DFT results

Compound	Symmetry	Theory	Result	observed
Ir₃Ru	Pm3̄m	DFT-r2SCAN	D_calc 20.07 g cm⁻³; mean distance to the closest neighbouring atom 2.706 Å; a 3.827 Å; minimum pair distance r_min around Ru sites 2.706 Å	-
MgLaCd2	Fm-3m	DFT-r2SCAN	D_calc 6.304 g cm⁻³; mean distance to the closest neighbouring atom 3.214 Å; a 7.422 Å; average nearest-neighbor distance at the 10-coordinate Cd site 3.313 Å	-
CMo₂	Pnnm	DFT-r2SCAN	D_calc 9.108 g cm⁻³; mean distance to the closest neighbouring atom 2.101 Å; a 4.695 Å; b lattice parameter 5.244 Å; c 3.020 Å; average nearest-neighbor distance at the 3-coordinate Mo site 2.112 Å	CMo2 (hexagonal, P63/mmc): density = 9.12 g/cm³ (theoretical (fully dense))
Sr5Mg	P4/mmm	DFT-r2SCAN	D_calc 2.549 g cm⁻³; mean distance to the closest neighbouring atom 3.974 Å; a 4.303 Å; c 16.27 Å; Sr-site bond distance averaged over the first neighbor shell 4.192 Å	-
AlGa3Si2O10	Pnn2	DFT-r2SCAN	D_calc 4.117 g cm⁻³; mean distance to the closest neighbouring atom 1.715 Å; a 7.957 Å; b lattice parameter 8.069 Å; c 5.684 Å; Al–neighbour distance averaged over the 5 closest atoms 1.914 Å	-
Cd₂CuTi₂Zr	I4/mmm	DFT-r2SCAN	D_calc 7.208 g cm⁻³; mean distance to the closest neighbouring atom 2.868 Å; a 4.221 Å; c 24.59 Å; average nearest-neighbor distance at the 12-coordinate Cd site 3.019 Å	-
CoGe₂Hf₂Zn	P3m1	DFT-r2SCAN	D_calc 10.88 g cm⁻³; mean distance to the closest neighbouring atom 2.531 Å; a 4.154 Å; c 6.396 Å; average nearest-neighbor distance at the 7-coordinate Zn site 2.652 Å	-
Be₅Sc	P6/mmm	DFT-r2SCAN	D_calc 2.394 g cm⁻³; mean distance to the closest neighbouring atom 2.260 Å; a 4.533 Å; c 3.510 Å; average nearest-neighbor distance at the 18-coordinate Sc site 2.783 Å	density = 2.381 g/cm³ (X-ray density), a = 4.55, c = 3.5 Å (CaCu5 type)